LDA predicts that a two-dimensional crystal of WReMoS3Se3 (remark: doubtful: it includes the strain energy of another functional's geometry) has a mixing enthalpy ΔH_mix with respect to WMo2S3Se3 and WRe2S3Se3 in the same 2D structure of 23.11 meV/atom.